Simulation summary

Task: estimate the r²SCAN result for orthorhombic ZnTi6N4 (Cmcm, orthorhombic).
Answer: Im ε_inter at ħω = 3 eV 12 and Im ε_inter at ħω = 5 eV 7.4

Q: What does r²SCAN give for tetragonal Pd7Ge2Bi (I4/mmm, tetragonal)?
A: The Im ε_inter at ħω = 0.5 eV is 45, the Im ε_inter at ħω = 0.75 eV is 40, the Im ε_inter at ħω = 1 eV is 38, the Im ε_inter at ħω = 1.25 eV is 31, the Im ε_inter at ħω = 1.5 eV is 26 and the Im ε_inter at ħω = 2 eV is 20.